compound; system; theory; remark; transition-state energy referenced to the vapor-phase reactant [eV]
reaction AlI3* → AlI2* + I* on Al-terminated γ-TiAl(110) precovered with 3.7 CH3CH(CH3)O per nm²; lateral cell area: 1.37 nm²; RPBE//rev-vdW-DF2; "the saddle has no imaginary mode on a rigid slab; the layer rearranges into a higher form than its reference, and a lower one may exist; the search may have missed a lower arrangement of the layer; the barrier may be too low, as DFT didn't follow the whole path; any barrier to entering the layer is left out; an earlier saddle may be higher"; 2.06